Q: What does DFT (r2SCAN) give for Mg$_{2}$RhAl (#194)?
A: The atomic volume is 17.5 Å^3/atom.